TaAlB in Cmcm, (100) surface, 9.9 Å film
functional: HSE06
density of states within about 0.2 eV of the Fermi level: 0.441 states/eV per atom

elemental gallium (Ga), (010)-oriented film, approximately 12 Å thick
functional: optPBE-vdW
remark: doubtful
density of states within about 0.2 eV of the Fermi level: 0.411 states/eV per atom

rhombohedral Ni3Pt3Fe(11-20) surface in R3m, 5.3 Å slab
functional: r2SCAN
density of states within about 0.2 eV of the Fermi level: 0.731 states/eV per atom
spin polarisation near the Fermi level: -45.14 %
largest spin moment on one atom: 3.277 μB

orthorhombic Mo2WGe6(010) surface in Immm, 16.4 Å slab
functional: optB88-vdW
density of states within about 0.2 eV of the Fermi level: 0.542 states/eV per atom